Crystal, System, Method, Remark, Result
"O2 adsorbed on 4H-SiC(000-1), with one H on each top C atom", "coverage 1.02 per nm², reacted: O2H (with H from the surface, on C)", r2SCAN+rVV10, not checked against measurements; other products may be lower, "adsorption energy with surface reaction, referenced to the gas-phase molecule (exothermic negative) -0.27 eV"
decomposition of surface-bound SiH4 to surface-bound SiH3 and H on Si-terminated IrSi(011) (b < a < c) bearing an Si precoverage of 7.6 per nm², 1.57 nm² cell, harmonic transition-state theory on RPBE//rev-vdW-DF2, "the reactant is unbound in this method, so this means little", log10 of the forward rate constant in s⁻¹ at 200 °C 8.3; log10 of the forward rate constant in s⁻¹ at 300 °C 8.8; log10 of the forward rate constant in s⁻¹ at 400 °C 9.1